formula & space group & system & theory & remark & isotropic hyperfine parameter a for ⁴⁷Ti [MHz] \\
\hline
rutile TiO2 & P42/mnm & Ta on Ti's site, charge 0, spin 1/2, about C2v symmetry, nucleus: Ti with 6 O at 1.86 to 2.03 Å, 2.86 Å from the atom with the most spin, the lower in isotropic coupling's size of 2 such & r2SCAN on HSE06 geometries & hardly checked against measurements for such a metal; the defect's images may have set the spin's place; much of the isotropic part may be the PAW potential's error; the orbital term is left out, and may be large; in a test radical the isotropic part was over 25% off the all-electron value & 1.23 \\